Relaxed structures from a DFT study of these cases:
- a 2-atom Sb cluster on 4H-SiC(0001), with one H on each top Si atom
- a single Sb adatom on 4H-SiC(0001), with one H on each top Si atom
- a 3-atom Sb cluster on 4H-SiC(0001), with one H on each top Si atom
- a 4-atom Sb cluster on 4H-SiC(0001), with one H on each top Si atom
- a 5-atom Sb cluster on 4H-SiC(0001), with one H on each top Si atom
- a 6-atom Sb cluster on 4H-SiC(0001), with one H on each top Si atom

They can include metastable forms and reference structures, such as a clean host or a free molecule. Learned potentials proposed many of the starting structures, and made any amorphous part.

A slab (C48H24Sb2Si48), relaxed in r2SCAN+rVV10 with the first 36 atoms held:
122
Lattice="10.6518 0 0 -5.3259 9.2248 0 0 0 29.3" pbc="T T F"
H 0 0 2
H 5.326 0 2
H 2.663 1.537 2
H 7.989 1.537 2
H 0 3.075 2
H 5.326 3.075 2
H -2.663 4.612 2
H 2.663 4.612 2
H 0 6.15 2
H 5.326 6.15 2
H -2.663 7.687 2
H 2.663 7.687 2
C 0 0 3.098
C 5.326 0 3.098
C 2.663 1.537 3.098
C 7.989 1.537 3.098
C 0 3.075 3.098
C 5.326 3.075 3.098
C -2.663 4.612 3.098
C 2.663 4.612 3.098
C 0 6.15 3.098
C 5.326 6.15 3.098
C -2.663 7.687 3.098
C 2.663 7.687 3.098
Si 3.551 0 3.729
Si 8.876 0 3.729
Si 0.888 1.537 3.729
Si 6.214 1.537 3.729
Si -1.775 3.075 3.729
Si 3.551 3.075 3.729
Si 0.888 4.612 3.729
Si 6.214 4.612 3.729
Si -1.775 6.15 3.729
Si 3.551 6.15 3.729
Si -4.438 7.687 3.729
Si 0.888 7.687 3.729
C 3.551 0 5.617
C 8.877 0 5.617
C 0.888 1.537 5.617
C 6.214 1.537 5.617
C -1.775 3.075 5.617
C 3.551 3.075 5.617
C 0.888 4.612 5.617
C 6.214 4.612 5.617
C -1.775 6.15 5.617
C 3.551 6.15 5.617
C -4.438 7.687 5.617
C 0.888 7.687 5.617
Si 0 0 6.246
Si 5.326 0 6.245
Si 2.663 1.537 6.246
Si 7.989 1.538 6.246
Si 0 3.075 6.246
Si 5.326 3.075 6.245
Si -2.663 4.612 6.245
Si 2.663 4.612 6.245
Si 0 6.15 6.245
Si 5.326 6.15 6.245
Si -2.663 7.687 6.245
Si 2.663 7.687 6.245
C 0 0 8.13
C 5.326 0 8.129
C 2.663 1.537 8.129
C 7.989 1.538 8.129
C 0 3.074 8.129
C 5.326 3.075 8.129
C -2.663 4.612 8.129
C 2.663 4.612 8.128
C 0 6.15 8.128
C 5.326 6.15 8.129
C -2.663 7.688 8.129
C 2.663 7.688 8.129
Si 1.776 0 8.765
Si 7.102 0 8.763
Si -0.888 1.538 8.765
Si 4.438 1.538 8.763
Si 1.775 3.075 8.764
Si 7.102 3.075 8.764
Si -0.888 4.612 8.762
Si 4.438 4.613 8.763
Si 1.776 6.15 8.762
Si -3.551 6.15 8.764
Si -0.888 7.687 8.762
Si 4.438 7.688 8.764
C 1.775 0 10.657
C 7.101 0 10.655
C 4.438 1.538 10.655
C 9.763 1.537 10.658
C 1.775 3.075 10.657
C 7.101 3.075 10.656
C -0.888 4.611 10.653
C 4.438 4.613 10.655
C -3.551 6.15 10.657
C 1.775 6.149 10.654
C -0.888 7.687 10.653
C 4.438 7.687 10.657
Si 0 0 11.274
Si 5.326 0 11.269
Si 2.663 1.537 11.274
Si 7.988 1.537 11.276
Si 0 3.075 11.273
Si 5.326 3.075 11.271
Si -2.663 4.612 11.272
Si 2.663 4.612 11.272
Si -0.001 6.149 11.267
Si 5.325 6.149 11.273
Si -2.662 7.687 11.273
Si 2.662 7.687 11.272
H -0.001 0 12.764
H 2.666 1.537 12.764
H 7.981 1.534 12.767
H -0.001 3.077 12.763
H 5.325 3.082 12.76
H -2.66 4.614 12.763
H 2.662 4.615 12.763
H -0.002 6.146 12.757
H 5.325 6.149 12.763
H -2.656 7.686 12.764
H 2.659 7.687 12.763
H -0.002 9.222 12.76
Sb 0.335 7.686 15.64
Sb 5.631 0.54 16.989

A slab (C48H24Sb2Si48), relaxed in PBEsol with the first 36 atoms held:
122
Lattice="10.6518 0 0 -5.3259 9.2248 0 0 0 29.3" pbc="T T F"
H 0 0 2
H 5.326 0 2
H 2.663 1.537 2
H 7.989 1.537 2
H 0 3.075 2
H 5.326 3.075 2
H -2.663 4.612 2
H 2.663 4.612 2
H 0 6.15 2
H 5.326 6.15 2
H -2.663 7.687 2
H 2.663 7.687 2
C 0 0 3.098
C 5.326 0 3.098
C 2.663 1.537 3.098
C 7.989 1.537 3.098
C 0 3.075 3.098
C 5.326 3.075 3.098
C -2.663 4.612 3.098
C 2.663 4.612 3.098
C 0 6.15 3.098
C 5.326 6.15 3.098
C -2.663 7.687 3.098
C 2.663 7.687 3.098
Si 3.551 0 3.729
Si 8.876 0 3.729
Si 0.888 1.537 3.729
Si 6.214 1.537 3.729
Si -1.775 3.075 3.729
Si 3.551 3.075 3.729
Si 0.888 4.612 3.729
Si 6.214 4.612 3.729
Si -1.775 6.15 3.729
Si 3.551 6.15 3.729
Si -4.438 7.687 3.729
Si 0.888 7.687 3.729
C 3.551 -0.001 5.617
C 8.877 0 5.617
C 0.888 1.537 5.617
C 6.214 1.538 5.617
C -1.775 3.075 5.617
C 3.55 3.075 5.617
C 0.887 4.612 5.617
C 6.214 4.612 5.617
C -1.775 6.149 5.617
C 3.551 6.149 5.617
C -4.438 7.686 5.617
C 0.888 7.687 5.617
Si 0.001 -0.001 6.247
Si 5.327 0 6.247
Si 2.663 1.537 6.247
Si 7.989 1.537 6.247
Si 0 3.074 6.247
Si 5.326 3.075 6.247
Si -2.663 4.612 6.247
Si 2.663 4.612 6.247
Si 0 6.15 6.247
Si 5.326 6.149 6.247
Si -2.663 7.687 6.247
Si 2.663 7.687 6.247
C 0.001 -0.001 8.132
C 5.327 0 8.131
C 2.663 1.536 8.131
C 7.99 1.538 8.132
C 0 3.075 8.132
C 5.326 3.074 8.132
C -2.663 4.612 8.132
C 2.662 4.612 8.131
C 0 6.149 8.132
C 5.326 6.149 8.132
C -2.662 7.686 8.132
C 2.663 7.687 8.132
Si 7.102 0 8.768
Si -0.887 1.537 8.768
Si 4.439 1.537 8.767
Si 1.776 3.074 8.767
Si 7.101 3.075 8.768
Si -0.888 4.612 8.768
Si 4.438 4.612 8.767
Si -3.551 6.149 8.768
Si 1.776 6.15 8.767
Si -0.887 7.688 8.768
Si 4.439 7.687 8.767
Si -3.55 9.223 8.767
C 1.776 -0.001 10.661
C 7.102 0 10.66
C -0.886 1.537 10.661
C 4.439 1.538 10.66
C 1.775 3.074 10.659
C 7.102 3.075 10.661
C -0.887 4.612 10.66
C 4.438 4.612 10.659
C -3.55 6.149 10.661
C 1.775 6.149 10.66
C -0.887 7.687 10.66
C 4.438 7.686 10.66
Si 5.327 0 11.278
Si 2.663 1.538 11.277
Si 7.989 1.537 11.278
Si 0.001 3.075 11.278
Si 5.326 3.075 11.278
Si -2.662 4.612 11.278
Si 2.663 4.611 11.278
Si 5.325 6.149 11.277
Si 0 6.15 11.278
Si -2.662 7.687 11.277
Si 2.662 7.687 11.277
Si -5.326 9.223 11.277
H 2.662 1.539 12.78
H 7.989 1.536 12.781
H 0.003 3.08 12.782
H 5.325 3.077 12.781
H -2.659 4.612 12.782
H 2.666 4.611 12.781
H 0 6.148 12.784
H 5.32 6.149 12.781
H -2.66 7.687 12.781
H 2.663 7.684 12.783
H 0.001 9.222 12.781
H 5.325 9.222 12.78
Sb 2.878 6.307 15.773
Sb 0.466 5.745 15.946

A slab (C48H24Sb2Si48), relaxed in rev-vdW-DF2 with the first 36 atoms held:
122
Lattice="10.6518 0 0 -5.3259 9.2248 0 0 0 29.3" pbc="T T F"
H 0 0 2
H 5.326 0 2
H 2.663 1.537 2
H 7.989 1.537 2
H 0 3.075 2
H 5.326 3.075 2
H -2.663 4.612 2
H 2.663 4.612 2
H 0 6.15 2
H 5.326 6.15 2
H -2.663 7.687 2
H 2.663 7.687 2
C 0 0 3.098
C 5.326 0 3.098
C 2.663 1.537 3.098
C 7.989 1.537 3.098
C 0 3.075 3.098
C 5.326 3.075 3.098
C -2.663 4.612 3.098
C 2.663 4.612 3.098
C 0 6.15 3.098
C 5.326 6.15 3.098
C -2.663 7.687 3.098
C 2.663 7.687 3.098
Si 3.551 0 3.729
Si 8.876 0 3.729
Si 0.888 1.537 3.729
Si 6.214 1.537 3.729
Si -1.775 3.075 3.729
Si 3.551 3.075 3.729
Si 0.888 4.612 3.729
Si 6.214 4.612 3.729
Si -1.775 6.15 3.729
Si 3.551 6.15 3.729
Si -4.438 7.687 3.729
Si 0.888 7.687 3.729
C 3.551 0 5.624
C 8.876 0 5.624
C 0.888 1.537 5.624
C 6.214 1.537 5.624
C -1.775 3.075 5.624
C 3.551 3.075 5.624
C 0.888 4.612 5.624
C 6.214 4.612 5.624
C -1.775 6.15 5.624
C 3.551 6.15 5.624
C -4.438 7.688 5.624
C 0.888 7.687 5.624
Si 0 0 6.259
Si 5.326 0 6.259
Si 2.663 1.537 6.259
Si 7.989 1.538 6.26
Si 0 3.075 6.259
Si 5.327 3.075 6.259
Si -2.663 4.612 6.259
Si 2.664 4.612 6.259
Si 0 6.149 6.259
Si 5.327 6.15 6.259
Si -2.663 7.687 6.259
Si 2.663 7.687 6.259
C 5.326 0 8.149
C 2.663 1.537 8.15
C 0 3.075 8.149
C 5.326 3.074 8.15
C -2.663 4.612 8.15
C 2.664 4.612 8.149
C 0.001 6.15 8.149
C 5.327 6.15 8.149
C -2.664 7.688 8.15
C 2.663 7.687 8.15
C 0 0 8.15
C 7.989 1.537 8.15
Si 1.775 0 8.79
Si 7.101 0 8.789
Si -0.888 1.538 8.79
Si 4.439 1.537 8.79
Si 1.775 3.075 8.789
Si 7.102 3.075 8.79
Si -0.887 4.612 8.789
Si 4.44 4.612 8.789
Si -3.55 6.15 8.79
Si 1.776 6.149 8.789
Si -0.888 7.687 8.789
Si 4.438 7.687 8.789
C 1.775 0 10.69
C 7.101 0 10.688
C -0.888 1.538 10.69
C 4.438 1.537 10.69
C 1.776 3.074 10.687
C 7.101 3.075 10.69
C -0.888 4.612 10.688
C 4.439 4.612 10.687
C 1.776 6.15 10.688
C -3.551 6.15 10.69
C -0.888 7.688 10.687
C 4.439 7.688 10.689
Si 0 0 11.314
Si 5.326 -0.001 11.314
Si 2.663 1.538 11.314
Si 7.989 1.537 11.314
Si 0.001 3.076 11.312
Si 5.326 3.075 11.313
Si -2.662 4.612 11.312
Si 2.664 4.611 11.311
Si 5.325 6.15 11.312
Si 0 6.15 11.309
Si -2.662 7.687 11.313
Si 2.663 7.688 11.311
H 2.662 1.54 12.814
H 7.988 1.535 12.814
H 0.002 3.078 12.813
H 5.324 3.078 12.814
H -2.66 4.613 12.813
H 2.667 4.604 12.81
H 5.324 6.149 12.813
H -0.006 6.152 12.809
H -2.66 7.685 12.814
H 2.663 7.694 12.812
H 0.002 9.221 12.814
H 5.325 9.222 12.815
Sb 2.893 6.29 15.819
Sb 0.459 5.723 15.977

A slab (C48H24Sb2Si48), relaxed in PBEsol with the first 36 atoms held:
122
Lattice="10.6518 0 0 -5.3259 9.2248 0 0 0 29.3" pbc="T T F"
H 0 0 2
H 5.326 0 2
H 2.663 1.537 2
H 7.989 1.537 2
H 0 3.075 2
H 5.326 3.075 2
H -2.663 4.612 2
H 2.663 4.612 2
H 0 6.15 2
H 5.326 6.15 2
H -2.663 7.687 2
H 2.663 7.687 2
C 0 0 3.098
C 5.326 0 3.098
C 2.663 1.537 3.098
C 7.989 1.537 3.098
C 0 3.075 3.098
C 5.326 3.075 3.098
C -2.663 4.612 3.098
C 2.663 4.612 3.098
C 0 6.15 3.098
C 5.326 6.15 3.098
C -2.663 7.687 3.098
C 2.663 7.687 3.098
Si 3.551 0 3.729
Si 8.876 0 3.729
Si 0.888 1.537 3.729
Si 6.214 1.537 3.729
Si -1.775 3.075 3.729
Si 3.551 3.075 3.729
Si 0.888 4.612 3.729
Si 6.214 4.612 3.729
Si -1.775 6.15 3.729
Si 3.551 6.15 3.729
Si -4.438 7.687 3.729
Si 0.888 7.687 3.729
C 3.551 0 5.617
C 8.877 0 5.617
C 0.888 1.537 5.618
C 6.214 1.537 5.617
C -1.775 3.075 5.617
C 3.551 3.075 5.617
C 0.888 4.612 5.617
C 6.214 4.612 5.617
C -1.775 6.15 5.617
C 3.551 6.15 5.617
C -4.438 7.687 5.617
C 0.888 7.687 5.617
Si 0 0 6.247
Si 5.326 0 6.247
Si 2.663 1.537 6.247
Si 7.989 1.537 6.247
Si 0 3.075 6.247
Si 5.326 3.075 6.247
Si -2.663 4.612 6.247
Si 2.663 4.612 6.247
Si 0 6.15 6.248
Si 5.326 6.15 6.247
Si -2.663 7.687 6.247
Si 2.663 7.687 6.247
C 0 0 8.132
C 5.326 0 8.132
C 2.663 1.537 8.132
C 7.989 1.537 8.132
C 0 3.075 8.132
C 5.326 3.075 8.131
C -2.663 4.612 8.132
C 2.663 4.612 8.132
C 0 6.15 8.133
C 5.326 6.15 8.132
C -2.663 7.687 8.132
C 2.663 7.687 8.132
Si 1.775 0 8.767
Si 7.101 0 8.768
Si -0.887 1.537 8.768
Si 4.438 1.537 8.766
Si 1.775 3.075 8.767
Si 7.102 3.075 8.766
Si -0.888 4.612 8.768
Si 4.438 4.612 8.766
Si -3.551 6.149 8.768
Si 1.775 6.15 8.767
Si -0.888 7.687 8.768
Si 4.438 7.687 8.768
C 1.775 0 10.66
C 7.101 0 10.661
C -0.888 1.538 10.661
C 4.438 1.537 10.658
C 1.775 3.075 10.66
C 7.102 3.074 10.658
C -0.888 4.612 10.661
C 4.439 4.613 10.658
C -3.551 6.15 10.661
C 1.775 6.15 10.66
C -0.888 7.687 10.661
C 4.438 7.687 10.661
Si 0 0 11.278
Si 5.325 0 11.277
Si 2.663 1.537 11.275
Si 7.989 1.537 11.279
Si 0 3.075 11.278
Si 5.327 3.075 11.271
Si -2.664 4.612 11.279
Si 2.663 4.613 11.275
Si 0 6.15 11.278
Si 5.326 6.15 11.278
Si -2.663 7.687 11.278
Si 2.663 7.688 11.278
H 0.001 0 12.781
H 5.323 0.005 12.781
H 2.667 1.541 12.78
H 7.986 1.539 12.782
H 0.001 3.075 12.782
H 5.327 3.075 12.778
H 2.668 4.61 12.78
H 7.984 4.608 12.783
H 0.001 6.149 12.782
H 5.323 6.146 12.782
H -2.663 7.688 12.781
H 2.662 7.688 12.781
Sb 3.966 3.111 15.559
Sb 5.986 3 16.996

A slab (C48H24Sb2Si48), relaxed in rev-vdW-DF2 with the first 36 atoms held:
122
Lattice="10.6518 0 0 -5.3259 9.2248 0 0 0 29.3" pbc="T T F"
H 0 0 2
H 5.326 0 2
H 2.663 1.537 2
H 7.989 1.537 2
H 0 3.075 2
H 5.326 3.075 2
H -2.663 4.612 2
H 2.663 4.612 2
H 0 6.15 2
H 5.326 6.15 2
H -2.663 7.687 2
H 2.663 7.687 2
C 0 0 3.098
C 5.326 0 3.098
C 2.663 1.537 3.098
C 7.989 1.537 3.098
C 0 3.075 3.098
C 5.326 3.075 3.098
C -2.663 4.612 3.098
C 2.663 4.612 3.098
C 0 6.15 3.098
C 5.326 6.15 3.098
C -2.663 7.687 3.098
C 2.663 7.687 3.098
Si 3.551 0 3.729
Si 8.876 0 3.729
Si 0.888 1.537 3.729
Si 6.214 1.537 3.729
Si -1.775 3.075 3.729
Si 3.551 3.075 3.729
Si 0.888 4.612 3.729
Si 6.214 4.612 3.729
Si -1.775 6.15 3.729
Si 3.551 6.15 3.729
Si -4.438 7.687 3.729
Si 0.888 7.687 3.729
C 3.551 0 5.624
C 8.876 0 5.624
C 0.888 1.538 5.624
C 6.214 1.537 5.624
C -1.775 3.075 5.624
C 3.551 3.075 5.624
C 0.888 4.613 5.624
C 6.214 4.613 5.624
C -1.775 6.15 5.624
C 3.551 6.15 5.624
C -4.438 7.688 5.624
C 0.888 7.687 5.624
Si 0 0 6.259
Si 5.326 0 6.26
Si 2.663 1.538 6.259
Si 7.989 1.538 6.259
Si 0 3.075 6.259
Si 5.326 3.075 6.259
Si -2.663 4.613 6.259
Si 2.663 4.613 6.259
Si 0 6.15 6.259
Si 5.326 6.15 6.259
Si -2.663 7.688 6.259
Si 2.663 7.688 6.259
C -0.001 0 8.15
C 5.326 0 8.15
C 2.663 1.538 8.149
C 7.989 1.538 8.15
C 0 3.075 8.15
C 5.326 3.075 8.149
C -2.663 4.613 8.149
C 2.663 4.613 8.149
C -0.001 6.151 8.15
C 5.326 6.151 8.149
C -2.663 7.688 8.15
C 2.663 7.688 8.15
Si 1.775 0 8.789
Si 7.101 0.001 8.791
Si -0.888 1.538 8.79
Si 4.438 1.538 8.789
Si 1.775 3.075 8.788
Si 7.101 3.075 8.789
Si -0.888 4.613 8.79
Si 4.438 4.613 8.788
Si -3.551 6.15 8.79
Si 1.775 6.151 8.788
Si -0.888 7.688 8.791
Si 4.438 7.688 8.79
C 1.774 0 10.688
C 7.1 0.001 10.691
C -0.888 1.538 10.69
C 4.438 1.538 10.687
C 1.774 3.076 10.688
C 7.102 3.076 10.688
C -0.888 4.614 10.689
C 4.438 4.614 10.687
C -3.551 6.151 10.69
C 1.774 6.152 10.687
C -0.888 7.689 10.691
C 4.438 7.688 10.69
Si 0 0 11.314
Si 5.325 0.003 11.316
Si 2.662 1.538 11.309
Si 7.988 1.539 11.314
Si 0 3.076 11.313
Si 5.326 3.076 11.309
Si -2.663 4.614 11.312
Si 2.662 4.615 11.308
Si 0 6.151 11.313
Si 5.326 6.15 11.314
Si -2.663 7.688 11.314
Si 2.663 7.688 11.314
H 0.001 0.001 12.814
H 5.32 0.011 12.816
H 2.659 1.532 12.809
H 7.989 1.54 12.815
H 0.001 3.076 12.814
H 5.324 3.076 12.809
H -2.659 4.616 12.812
H 2.661 4.62 12.808
H 5.324 6.147 12.815
H 0.003 6.15 12.814
H -2.664 7.69 12.814
H 2.662 7.687 12.814
Sb 3.675 3.136 15.62
Sb 5.809 2.986 16.92

A slab (C48H24Sb3Si48, net moment 1 μB), relaxed in r2SCAN+rVV10 with the first 36 atoms held:
123
Lattice="10.6518 0 0 -5.3259 9.2248 0 0 0 29.3" pbc="T T F"
H 0 0 2
H 5.326 0 2
H 2.663 1.537 2
H 7.989 1.537 2
H 0 3.075 2
H 5.326 3.075 2
H -2.663 4.612 2
H 2.663 4.612 2
H 0 6.15 2
H 5.326 6.15 2
H -2.663 7.687 2
H 2.663 7.687 2
C 0 0 3.098
C 5.326 0 3.098
C 2.663 1.537 3.098
C 7.989 1.537 3.098
C 0 3.075 3.098
C 5.326 3.075 3.098
C -2.663 4.612 3.098
C 2.663 4.612 3.098
C 0 6.15 3.098
C 5.326 6.15 3.098
C -2.663 7.687 3.098
C 2.663 7.687 3.098
Si 3.551 0 3.729
Si 8.876 0 3.729
Si 0.888 1.537 3.729
Si 6.214 1.537 3.729
Si -1.775 3.075 3.729
Si 3.551 3.075 3.729
Si 0.888 4.612 3.729
Si 6.214 4.612 3.729
Si -1.775 6.15 3.729
Si 3.551 6.15 3.729
Si -4.438 7.687 3.729
Si 0.888 7.687 3.729
C 3.551 -0.001 5.617
C 8.876 -0.001 5.617
C 0.888 1.537 5.617
C 6.214 1.537 5.617
C -1.775 3.074 5.617
C 3.55 3.075 5.617
C 0.887 4.612 5.617
C 6.214 4.612 5.617
C -1.775 6.149 5.617
C 3.551 6.149 5.617
C -4.438 7.687 5.617
C 0.888 7.687 5.617
Si 2.662 1.536 6.245
Si 7.988 1.536 6.245
Si 0 3.073 6.245
Si 5.325 3.073 6.245
Si 2.662 4.611 6.245
Si 7.988 4.611 6.245
Si 0 6.149 6.245
Si 5.325 6.149 6.245
Si -2.663 7.686 6.245
Si 2.662 7.686 6.245
Si -0.001 9.223 6.245
Si 5.325 9.223 6.245
C 2.662 1.535 8.129
C 7.988 1.535 8.128
C -0.001 3.073 8.128
C 5.325 3.073 8.128
C 2.661 4.61 8.128
C 7.988 4.611 8.128
C -0.001 6.148 8.129
C 5.325 6.148 8.128
C -2.664 7.685 8.128
C 2.662 7.685 8.129
C -0.001 9.222 8.128
C 5.325 9.222 8.129
Si 4.437 1.534 8.762
Si 9.763 1.535 8.762
Si 1.774 3.072 8.763
Si 7.1 3.073 8.761
Si -0.888 4.61 8.762
Si 4.436 4.61 8.762
Si 1.774 6.147 8.764
Si 7.1 6.147 8.763
Si -0.889 7.684 8.763
Si 4.437 7.684 8.764
Si -3.552 9.222 8.763
Si 1.774 9.222 8.762
C 4.437 1.535 10.654
C 9.764 1.536 10.655
C 1.775 3.073 10.656
C 7.101 3.073 10.654
C -0.887 4.61 10.653
C 4.437 4.611 10.653
C 1.775 6.148 10.657
C 7.1 6.147 10.656
C -0.889 7.685 10.655
C 4.438 7.685 10.656
C -3.552 9.222 10.655
C 1.774 9.223 10.654
Si 2.662 1.535 11.27
Si 7.988 1.536 11.267
Si 0 3.074 11.272
Si 5.324 3.074 11.267
Si -2.662 4.611 11.27
Si 2.664 4.611 11.272
Si -0.001 6.149 11.272
Si 5.325 6.147 11.272
Si -2.664 7.685 11.272
Si 2.662 7.687 11.272
Si -0.001 9.223 11.271
Si 5.325 9.223 11.272
H 10.65 -0.001 12.763
H 2.663 1.534 12.762
H 7.987 1.535 12.761
H -0.003 3.074 12.763
H 5.318 3.079 12.758
H -2.657 4.609 12.761
H 2.669 4.607 12.764
H -0.004 6.148 12.763
H 5.324 6.143 12.763
H -2.663 7.686 12.763
H 2.661 7.691 12.763
H 0 9.221 12.762
Sb 4.444 2.019 15.643
Sb 6.459 4.054 15.642
Sb 7.069 1.422 15.844

A slab (C48H24Sb3Si48, net moment 1 μB), relaxed in r2SCAN+rVV10 with the first 36 atoms held:
123
Lattice="10.6518 0 0 -5.3259 9.2248 0 0 0 29.3" pbc="T T F"
H 0 0 2
H 5.326 0 2
H 2.663 1.537 2
H 7.989 1.537 2
H 0 3.075 2
H 5.326 3.075 2
H -2.663 4.612 2
H 2.663 4.612 2
H 0 6.15 2
H 5.326 6.15 2
H -2.663 7.687 2
H 2.663 7.687 2
C 0 0 3.098
C 5.326 0 3.098
C 2.663 1.537 3.098
C 7.989 1.537 3.098
C 0 3.075 3.098
C 5.326 3.075 3.098
C -2.663 4.612 3.098
C 2.663 4.612 3.098
C 0 6.15 3.098
C 5.326 6.15 3.098
C -2.663 7.687 3.098
C 2.663 7.687 3.098
Si 3.551 0 3.729
Si 8.876 0 3.729
Si 0.888 1.537 3.729
Si 6.214 1.537 3.729
Si -1.775 3.075 3.729
Si 3.551 3.075 3.729
Si 0.888 4.612 3.729
Si 6.214 4.612 3.729
Si -1.775 6.15 3.729
Si 3.551 6.15 3.729
Si -4.438 7.687 3.729
Si 0.888 7.687 3.729
C 3.551 0 5.617
C 8.877 0 5.617
C 0.888 1.537 5.617
C 6.214 1.538 5.617
C -1.775 3.075 5.617
C 3.551 3.075 5.617
C 0.888 4.612 5.617
C 6.214 4.612 5.617
C -1.775 6.15 5.617
C 3.551 6.15 5.617
C -4.438 7.687 5.617
C 0.888 7.687 5.617
Si 0 -0.001 6.245
Si 5.326 0 6.246
Si 2.663 1.537 6.245
Si 7.989 1.537 6.245
Si 0 3.075 6.246
Si 5.326 3.075 6.246
Si -2.663 4.612 6.246
Si 2.663 4.612 6.246
Si 0 6.15 6.246
Si 5.326 6.149 6.246
Si -2.663 7.687 6.246
Si 2.663 7.687 6.246
C 0 -0.001 8.129
C 5.326 0 8.129
C 2.663 1.537 8.128
C 7.989 1.538 8.129
C 0 3.075 8.129
C 5.326 3.075 8.129
C -2.663 4.612 8.129
C 2.663 4.612 8.129
C 5.326 6.149 8.129
C 0 6.15 8.129
C -2.662 7.686 8.129
C 2.663 7.687 8.129
Si 1.776 -0.001 8.763
Si 7.101 0 8.764
Si -0.888 1.537 8.763
Si 4.439 1.537 8.764
Si 1.776 3.074 8.764
Si 7.101 3.075 8.764
Si -0.887 4.612 8.764
Si 4.438 4.612 8.765
Si -3.551 6.15 8.764
Si 1.776 6.15 8.765
Si -0.887 7.687 8.765
Si 4.438 7.687 8.764
C 1.776 -0.001 10.655
C -0.889 1.538 10.655
C 4.44 1.537 10.655
C 1.776 3.074 10.655
C 7.101 3.075 10.657
C -0.888 4.613 10.655
C 4.439 4.612 10.657
C -3.55 6.149 10.656
C 1.775 6.149 10.658
C -0.887 7.686 10.658
C 4.438 7.687 10.657
C 1.775 9.223 10.654
Si 0.001 0.001 11.268
Si 5.327 0 11.274
Si 2.664 1.537 11.272
Si 7.988 1.536 11.273
Si 0 3.076 11.27
Si 5.326 3.074 11.274
Si -2.663 4.612 11.274
Si 2.663 4.612 11.273
Si 0 6.148 11.276
Si 5.327 6.149 11.273
Si -2.663 7.687 11.274
Si 2.663 7.688 11.274
H 0.002 0.001 12.761
H 5.328 0.002 12.765
H 2.665 1.535 12.763
H 7.986 1.53 12.763
H 0.002 3.083 12.761
H 5.326 3.073 12.765
H -2.661 4.613 12.765
H 2.663 4.61 12.764
H -0.001 6.142 12.767
H 5.327 6.152 12.764
H -2.667 7.69 12.765
H 2.665 7.69 12.765
Sb -1.459 2.908 15.613
Sb 1.404 2.92 15.615
Sb -0.025 0.632 15.851

A slab (C48H24Sb3Si48, net moment 1 μB), relaxed in r2SCAN+rVV10 with the first 36 atoms held:
123
Lattice="10.6518 0 0 -5.3259 9.2248 0 0 0 29.3" pbc="T T F"
H 0 0 2
H 5.326 0 2
H 2.663 1.537 2
H 7.989 1.537 2
H 0 3.075 2
H 5.326 3.075 2
H -2.663 4.612 2
H 2.663 4.612 2
H 0 6.15 2
H 5.326 6.15 2
H -2.663 7.687 2
H 2.663 7.687 2
C 0 0 3.098
C 5.326 0 3.098
C 2.663 1.537 3.098
C 7.989 1.537 3.098
C 0 3.075 3.098
C 5.326 3.075 3.098
C -2.663 4.612 3.098
C 2.663 4.612 3.098
C 0 6.15 3.098
C 5.326 6.15 3.098
C -2.663 7.687 3.098
C 2.663 7.687 3.098
Si 3.551 0 3.729
Si 8.876 0 3.729
Si 0.888 1.537 3.729
Si 6.214 1.537 3.729
Si -1.775 3.075 3.729
Si 3.551 3.075 3.729
Si 0.888 4.612 3.729
Si 6.214 4.612 3.729
Si -1.775 6.15 3.729
Si 3.551 6.15 3.729
Si -4.438 7.687 3.729
Si 0.888 7.687 3.729
C 3.551 -0.001 5.617
C 8.877 -0.001 5.617
C 0.888 1.537 5.617
C 6.213 1.536 5.617
C -1.775 3.074 5.617
C 3.551 3.074 5.617
C 0.888 4.612 5.617
C 6.214 4.611 5.617
C -1.775 6.149 5.617
C 3.551 6.149 5.617
C -4.438 7.686 5.617
C 0.888 7.686 5.617
Si 2.663 1.536 6.245
Si 7.989 1.536 6.245
Si 0 3.074 6.245
Si 5.325 3.073 6.245
Si 2.663 4.611 6.245
Si 7.988 4.611 6.245
Si 0 6.148 6.245
Si 5.326 6.148 6.245
Si -2.663 7.685 6.245
Si 2.663 7.685 6.245
Si -0.001 9.223 6.245
Si 5.326 9.223 6.245
C 2.662 1.535 8.128
C 7.988 1.535 8.128
C 0 3.073 8.128
C 5.325 3.072 8.128
C 2.663 4.61 8.128
C 7.988 4.61 8.128
C -0.001 6.148 8.128
C 5.325 6.147 8.128
C -2.664 7.684 8.129
C 2.662 7.684 8.128
C -0.001 9.222 8.128
C 5.325 9.222 8.128
Si 4.437 1.534 8.763
Si 9.764 1.535 8.761
Si 1.774 3.072 8.763
Si 7.1 3.072 8.761
Si -0.889 4.61 8.762
Si 4.437 4.609 8.763
Si 1.774 6.146 8.763
Si 7.1 6.147 8.764
Si -0.889 7.684 8.764
Si 4.437 7.684 8.762
Si -3.551 9.222 8.762
Si 1.774 9.221 8.761
C 4.438 1.535 10.656
C 9.764 1.535 10.653
C 1.775 3.072 10.655
C 7.1 3.073 10.653
C -0.889 4.611 10.653
C 4.437 4.609 10.656
C 1.775 6.147 10.654
C 7.101 6.147 10.657
C -0.888 7.685 10.657
C 4.437 7.684 10.653
C -3.551 9.222 10.653
C 1.774 9.222 10.653
Si 2.662 1.535 11.272
Si 7.988 1.535 11.262
Si -0.001 3.074 11.271
Si 5.326 3.073 11.271
Si 2.662 4.61 11.272
Si 7.989 4.609 11.272
Si 0 6.147 11.272
Si 5.325 6.148 11.271
Si -2.664 7.686 11.272
Si 2.662 7.685 11.271
Si 0.001 9.223 11.272
Si 5.326 9.222 11.268
H 5.332 0.001 12.763
H 2.661 1.534 12.762
H 7.983 1.538 12.757
H -0.005 3.077 12.761
H 5.33 3.071 12.762
H 2.662 4.611 12.763
H 7.991 4.6 12.763
H 0 6.145 12.762
H 5.324 6.149 12.762
H -2.67 7.689 12.763
H 2.66 7.686 12.761
H -5.32 9.217 12.759
Sb 0.435 1.402 15.641
Sb 8.386 1.343 15.738
Sb 4.302 8.165 15.651
